| Formula | Space group | Theory | Total magnetic moment per atom [μB per atom] |
|---|---|---|---|
| NiSO4 | Cmcm | r2SCAN+U | 0.00 |
| Ba(OH)I | P63mc | HSE06+D3 | 0.00 |